a (302)-oriented CaFe2O4-type BaGd2O4 surface was studied in r²SCAN, where its surface energy γ equals 1.04 J/m2. a (101)-oriented C11b MoSi2 surface was studied in r²SCAN, where its surface energy γ equals 2.34 J/m2. a (010)-oriented monoclinic ErScNi surface in Pm (without spin polarization) was studied in r²SCAN, where its surface energy γ equals 1.32 J/m2. Within r²SCAN, a (010)-oriented triclinic Zn20BeS20 surface in P1 is found to have a surface energy γ of 0.44 J/m2. Within r²SCAN, a (112)-oriented triclinic Y4Al4O11 surface in P1 is found to have a surface energy γ of 1.56 J/m2. a (31-2)-oriented monoclinic Na8Ta9N18 surface in C2/m was studied in r²SCAN, where its surface energy γ equals 0.73 J/m2. The (10-12) surface of nickeline (NiAs) in P63/mmc (no spin) was studied in GGA-PBEsol, where its surface energy γ equals 1.10 J/m2. The (110) surface of Li3CuHgZnSnSiS8 in P2 was studied in r²SCAN, where its surface energy γ equals 0.49 J/m2. a (211)-oriented cubic YZrRh2 surface in Fm-3m was studied in r²SCAN, where its surface energy γ equals 1.47 J/m2. The (111) surface of Y2Sc2O in P4/mmm was studied in r2SCAN+rVV10, where its surface energy γ equals 1.36 J/m2. a (201)-oriented monoclinic YZr3N5 surface in Cm was studied in r²SCAN, where its surface energy γ equals 1.21 J/m2. The (01-11) surface of NiAlSi in P3m1 (no spin) was studied in r²SCAN, where its surface energy γ equals 1.66 J/m2.